We ran r2SCAN+rVV10 on Co on the P site (site 1 of 5) in BeP2 (C2/c) (on 1 of 48 sublattice sites) (remark: doubtful: it includes the strain energy of another functional's geometry) and found that its substitution energy is 2.8 eV.

When Se on the Br site (4-fold site) in CsPbBr3 (Cmcm) (on 1 of 18 sublattice sites) is calculated with r2SCAN+rVV10 (remark: doubtful), the substitution energy is 2.6 eV.

When Re on the W site in delta-WN (P-6m2) (on 1 of 18 sublattice sites) is calculated with DFT (PBEsol), the substitution energy is 1.0 eV.

When Al on the Ag site in CuAl2-type AgIn2 (on 1 of 8 sublattice sites) is calculated with HSE06 hybrid DFT, the substitution energy is 0.3 eV.